Computed values

According to r2SCAN meta-GGA, a neutral interstitial oxygen atom in tetragonal MgLa2Y in I-4m2, #119 (36-atom supercell, elemental reference states) has a formation energy of -5.89 eV.
At the r2SCAN meta-GGA level, a tetragonal K2NiCl4(100) slab in I4/mmm, #139 (slab thickness = 11.8 Å) shows a largest spin moment on one atom of 1.675 μB.
At the GGA-PBEsol level, the (100) surface of CaCoNiGe2 in I-4m2 (4.0 Å film) (remark: doubtful: this method may have relaxed the cell to another structure than the given one) shows a work function of 4.11 eV.
According to HSE06 hybrid DFT, indium substituting for vanadium in orthorhombic Ti2VO6 in C222, #21 (1-in-4 replacement) has a density of states within about 0.4 eV of the Fermi level of 0.000 states/eV per atom, a net spin moment of the cell of 2 μB and a largest spin moment on one atom of 1.512 μB.
According to HSE06 hybrid DFT, tetragonal HgGeSb2 in I-42d, #122 (remark: doubtful) has a computed widest gap near the Fermi level of 0.224 eV and a computed gap between filled and empty levels of 0.224 eV.
At the GAM level, a freestanding sheet of rhombohedral gallium(II) telluride (GaTe) in R-3m, #166 (1L) shows an ionization energy of 5.14 eV. Experiment gives GaTe (C2/m) an ionisation energy of 4.95 eV.
At the rev-vdW-DF2 level, a tetragonal CaNbRh2(110) slab in P4/mmm, #123 (slab thickness = 11.1 Å) shows a density of states within about 0.2 eV of the Fermi level of 0.798 states/eV per atom.
According to vdW-DF2, a hexagonal Y2Fe3Al(10-10) slab in P63/mmc, #194 (slab thickness = 8.9 Å) has a magnetic moment of 0.84 μB per atom.
According to GAM, monoclinic Ca2ZrSnP3N in Pm, #6 has a formation energy of -0.37 eV per atom.
At the r2SCAN meta-GGA level, a tetragonal double perovskite barium yttrium tantalate(100) slab (slab thickness = 11.8 Å) shows an electron affinity of 1.91 eV.
At the GGA-PBEsol level, tetragonal CoGa5 in I4/mcm, #140 shows a density of states within about 0.4 eV of the Fermi level of 0.384 states/eV per atom.
According to GGA-PBEsol, CoPdSb2 in P-3m1 has a density of states within about 0.4 eV of the Fermi level of 0.609 states/eV per atom.
At the PBEsol+DMFT level, a tetragonal HfVGa(100) slab in P4/nmm, #129 (slab thickness = 3.7 Å) shows a computed band gap of 0.00 eV.
At the HSE06 hybrid DFT level, a (11-20)-oriented slab of ScInS2 (ca. 7 Å thick, in the ordered crystal's own setting, outermost S sites occupied by O) shows an electron affinity of 2.87 eV.
At the PBEsol+DMFT level, the (10-10) surface of CrRu2 in P63/mmc (3.6 Å film) shows a largest lasting moment of a d shell in the paramagnet of 1.282 μB, a largest instantaneous moment of a d shell of 2.428 μB and a mass enhancement of the quasiparticles of 1.877.
At the BEEF-vdW level, the (11-20) surface of LaAlSi2 in P-3m1 (8.3 Å film) shows a density of states within about 0.2 eV of the Fermi level of 0.415 states/eV per atom.
According to HSE06 hybrid DFT, silver substituting for molybdenum in tetragonal TiNbMo2 in P4/mmm, #123 (1-in-16 replacement) has a density of states within about 0.4 eV of the Fermi level of 0.867 states/eV per atom.
According to GGA-PBEsol, titanium substituting for magnesium in hexagonal magnesium diboride (1-in-8 replacement) has a substitution energy of -2.22 eV.
At the HISS level, an orthorhombic Ta11W(010) slab in Cmmm, #65 (slab thickness = 6.9 Å) shows a computed band gap of 0.00 eV.
According to HSE06 hybrid DFT, an orthorhombic ordered Cd0.5Hg0.5Te(001) slab in Pnma, #62 (slab thickness = 12.0 Å) has an ionization energy of 5.10 eV.
According to GGA-PBEsol, CdZn3STe3 in Cm has an electron effective mass of 0.09 electron masses.
According to r2SCAN meta-GGA, the (11-20) surface of TiVC2 in P63/mmc (6.0 Å film) has a mean distance to the nearest neighbour of 1.888 Å, a distance between the film's outermost nuclei of 4.619 Å and a shortest distance between two atoms of 1.545 Å.
According to DFT-LDA, an orthorhombic CuZn3Ga(100) slab in Cmcm, #63 (slab thickness = 6.4 Å) has a work function of 4.76 eV.
At the PET-OMAD-S (machine-learned potential) level, cubic PtZnIn in F-43m, #216 shows a formation energy of -0.35 eV per atom.